## GdY2Sc3O6(O2)3 (Cm)
r2SCAN results
remark: the magnetic order is undecided
maximum local magnetic moment: 6.88 Bohr magnetons
Js: 0.36 T
energetic preference for ferromagnetism over the lowest-lying alternative ordering: -1 meV per magnetic atom

## NaGdCu8Mg2Si4Te4Se12 (Pm)
r2SCAN results
remark: the magnetic order is undecided
maximum local magnetic moment: 6.98 Bohr magnetons
Js: 0.11 T
energetic preference for ferromagnetism over the lowest-lying alternative ordering: -1 meV per magnetic atom

## CoIr2 (P-3m1)
r2SCAN results
maximum local magnetic moment: 1.99 Bohr magnetons
Js: 0.00 T
spin polarization ratio at the Fermi energy (absolute value): 0.00 %
energetic preference for ferromagnetism over the lowest-lying alternative ordering: -9 meV per magnetic atom

## Cr5Si2B6 (Amm2)
r2SCAN results
maximum local magnetic moment: 1.36 Bohr magnetons
Js: 0.00 T
spin polarization ratio at the Fermi energy (absolute value): 0.00 %
energetic preference for ferromagnetism over the lowest-lying alternative ordering: -8 meV per magnetic atom

## BaTi4N4 (Cmmm)
r2SCAN results
remark: the magnetic order is undecided
maximum local magnetic moment: 0.14 Bohr magnetons
Js: 0.03 T
spin polarization ratio at the Fermi energy (absolute value): 11 %
energetic preference for ferromagnetism over the lowest-lying alternative ordering: 0.3 meV per magnetic atom

## Ni7RhAs7Se8S (P1)
r2SCAN results
maximum local magnetic moment: 0.86 Bohr magnetons
Js: 0.00 T
spin polarization ratio at the Fermi energy (absolute value): 0.00 %
energetic preference for ferromagnetism over the lowest-lying alternative ordering: -16 meV per magnetic atom

## MnFeVSb2(PO4)6 (R3)
r2SCAN+U results
remark: the magnetic order is undecided
maximum local magnetic moment: 4.41 Bohr magnetons
Js: 0.05 T
energetic preference for ferromagnetism over the lowest-lying alternative ordering: -3 meV per magnetic atom

## Ba20Bi3Sc8O28 (P4/mmm)
r2SCAN results
remark: the magnetic order is undecided
maximum local magnetic moment: 0.04 Bohr magnetons
Js: 0.01 T
spin polarization ratio at the Fermi energy (absolute value): 41 %

## Li3Cu(C5H4O3N2)(C6H4O3N)2(C7H4O3)·4H2O (P1)
r2SCAN+D4 results
remark: the magnetic order is undecided
maximum local magnetic moment: 0.21 Bohr magnetons
Js: 0.00 T
energetic preference for ferromagnetism over the lowest-lying alternative ordering: 0.0 meV per magnetic atom

## BiTh2O2 (I4/mmm)
r2SCAN results
maximum local magnetic moment: 0.13 Bohr magnetons
spin polarization ratio at the Fermi energy (absolute value): 93 %

## Lu2PaNpO8 (I-4m2)
HSE06 results
remark: the magnetic order is undecided
maximum local magnetic moment: 1.87 Bohr magnetons
Js: 0.16 T
energetic preference for ferromagnetism over the lowest-lying alternative ordering: 0.0 meV per magnetic atom

## TiV2O4 (P1)
r2SCAN results
remark: the magnetic order is undecided
maximum local magnetic moment: 1.74 Bohr magnetons
Js: 0.11 T
spin polarization ratio at the Fermi energy (absolute value): 100 %
energetic preference for ferromagnetism over the lowest-lying alternative ordering: -69 meV per magnetic atom